When O migration by the interstitial mechanism in AlN (wurtzite, charge -2) is calculated with RPA+ on HSE06's orbitals (remark: this method missed its lab check), the migration barrier in the (0 0 1) plane is 1.24 eV.

We ran HSE06 on interstitial Mo (Mo_i) diffusion in bixbyite scandium oxide (charge state +2, unpaired electrons: 2) and found that its energy barrier for three-dimensional migration is 2.59 eV.